Calculated properties

DFT (PBEsol) gives PtNi2CuAl6 (P3m1) a minimum optical phonon frequency ω_min at the Γ point (imaginary modes negative) of 87.30 cm⁻¹.
DFT (PBEsol) gives trigonal In2AlAs2Sb (P3m1) a minimum optical phonon frequency ω_min at the Γ point (imaginary modes negative) of 29.28 cm⁻¹.
DFT (PBEsol) gives InAl2P2As (Imm2) a minimum optical phonon frequency ω_min at the Γ point (imaginary modes negative) of 77.58 cm⁻¹.
PET-OMat-S (machine-learned potential) gives tetragonal YSc2InN4 (I-4m2) a minimum optical phonon frequency ω_min at the Γ point (imaginary modes negative) of 115.2 cm⁻¹.